We ran TASK on r²SCAN+rVV10 geometries on γ-InSe (R3m) with Cl on 2% of the Se sites (3.4×10²⁰ cm⁻³) (bulk layered crystal, periodic array of neutral dopants, site beside 3 In (in its layer's upper half, along z), at the undoped r2SCAN+rVV10 lattice, no spin-orbit coupling) (remark: not checked against measurements; the sampled k-points may miss some valleys) and found that its Fermi level above the conduction band edge (undoped host with as many electrons in jellium) is 0.628 eV.

We ran ωB97X-D3(BJ) on gaseous NbF5(py)⁺ (doublet, cation of: pentafluoro(pyridine)niobium) and found that its Hirshfeld spin population on the pyridine ligand is 0.99.

When the surface reaction MoI₄_ad → MoI₃_ad + I_ad on Si-terminated Mo₃Si(110) in the presence of 7.4 coadsorbed Cl per nm² (lateral cell area: 1.35 nm²) is calculated with RPBE//rev-vdW-DF2 (remark: the layer rearranges into a higher form than its reference, and a lower one may exist; the reactant is unbound in this method, so this means little), the activation barrier from the adsorbed reactant is 0.29 eV.

When acetic acid adsorbed on fluorinated α-Al2O3(0001), with 5.1 terminal F and 5.1 bridging F per nm² (intact molecule, surface coverage 0.73 nm^-2) is calculated with RPBE-D3//r²SCAN+rVV10 (remark: not checked against measurements; a bond of the surface opens), the adsorption energy (negative if bound) is -1.45 eV.

When an O atom (bonded to 3 Ga; 3.31 Å from the defect) at interstitial H (charge +1; as a hydroxyl; nearest metals Ga at 2.5 Å, Ga at 2.6 Å, In at 2.7 Å, Ga at 3.2 Å and Ga at 3.4 Å) in indium gallium oxide (amorphous, 1 In per 5 Ga) is calculated with r2SCAN (remark: not checked against measurements; a learned potential made the glass; includes a lasting rearrangement of the glass; without the cell's charged background, about 0.2 eV higher per unit of positive charge; with the core hole its sign may differ), the initial-state O 1s binding-energy shift (relative to its element's mean in the defect-free film) is 0.68 eV and the initial-state O 1s binding-energy shift (relative to the same atom without the defect) is 0.34 eV.

When the Cd_Al defect in cubic ordered In₀.₂₅Al₀.₇₅P [#215] (ordered phase of the alloy) is calculated with HSE06, the distance from the Cd atom to its nearest neighbour, P (charge +1) is 2.54 Å, the displacement of the Cd atom from the lattice site (charge +1) is 0.03 Å, the distance from the Cd atom to its nearest neighbour, P (charge 0) is 2.51 Å, the displacement of the Cd atom from the lattice site (charge 0) is 0.08 Å, the distance from the Cd atom to its nearest neighbour, P (charge -1) is 2.53 Å and the displacement of the Cd atom from the lattice site (charge -1) is 0.01 Å.

We ran r²SCAN+rVV10 on single Ca atom on freestanding 1T-TiS₂ monolayer with one S vacancy in the top S layer (adsorption minimum, atom coming from beneath the sheet) (remark: this method missed its lab check) and found that its height above the sheet's mid-plane is -2.96 Å.

We ran HSE06 on N on O's site next to Zn on In's site in bixbyite In2O3 [Ia-3] (charge -1, spin 1/2, on the In site with 6 O at a mean 2.19 Å, about C1 symmetry, nucleus: In with 1 N at 2.11 Å and 5 O at 2.20 to 2.23 Å, 2.11 Å from the atom with the most spin) (remark: the isotropic part lacks core polarization) and found that its principal ¹¹⁵In hyperfine value (smallest in size) is -219 MHz, its principal ¹¹⁵In hyperfine value (middle in size) is -221 MHz and its principal ¹¹⁵In hyperfine value (largest in size) is -229 MHz.

We ran rev-vdW-DF2//r²SCAN+rVV10 on the reaction O-SiH(NMe2)2* + OH → O-SiH(NMe2)(OH)* + NMe2 (ligand's substitution by a radical; following O-H* + SiH(NMe2)3 → O-SiH(NMe2)2* + HNMe2; the grafted Si is bonded to one O of the surface) on (101)-oriented alpha-cristobalite SiO₂ with a silanol number of 4.9 OH/nm2 (all single silanols) (lateral cell size 1.63 nm²) (remark: not checked against measurements; an electron probably moves, or a bond changes, on adsorption; the surface has already gained unpaired spins) and found that its adsorption energy before reaction (negative if bound) is -2.01 eV.

We ran DD-PBE0 on O-vacancy defect in low-density a-InGaZnO₄ (4.75 g cm⁻³) (Fermi level at the conduction band minimum (CBM), statistics over 31 possible electron trap sites) (remark: a learned potential made the glass; not checked against measurements) and found that its share of sites whose stable charge is 0 is 100 %.

When a Cl atom (bonded to N of the surface) of reacted ClF3 (split into Cl (on N) and 3 × F (on Si)) on clean β-Si₃N₄(0001) slab (coverage = 0.67/nm2) is calculated with r²SCAN on r²SCAN+rVV10 geometries (remark: the surface is metastable, as it has a lower form; other products may be lower; less sure, as electrons probably drifted into a level that the hole pulls down), the Bader charge of Cl (with the core hole, counting its charge) is 0.40 e and the adsorbate's gain of Bader electrons with the core hole (which overstates the charge transfer) is 0.61.

When the reaction Si-O + NH3 → Si-NH2 + H-O of one molecule with one Si-O bond in amorphous La₂Si₂O₇ network (one site selected for a low-lying product, d(Si–O) = 1.64 Å, attacked Si with 4 O neighbors, leaving O with 1 Si and 2 La, ∠ at O = 86° and 165° from this bond) is calculated with r²SCAN+rVV10 (remark: this method missed its lab check on reaction energies; a learned potential made the glass; other bonds change too; the search is unsure in glasses with a metal), the free energy of reaction (each gas at 1 bar, 25 °C) is 0.28 eV, the free energy of reaction (each gas at 1 bar, 400 °C) is 0.92 eV and the free energy of reaction (each gas at 1 bar, 900 °C) is 1.74 eV.